Computed values

Within RPBE, the (001) surface of Ni<sub>7</sub>Pd<sub>3</sub>Au<sub>2</sub> (P-1) is found to have a DFT-RPBE adsorption energy E<sub>ad</sub> of molecularly adsorbed O<sub>2</sub> of -0.22 eV.

The (001) surface of KCu<sub>2</sub>O<sub>2</sub> (I4<sub>1</sub>/amd) was studied in RPBE, where its DFT-RPBE adsorption energy E<sub>ad</sub> of molecularly adsorbed O<sub>2</sub> equals -0.14 eV.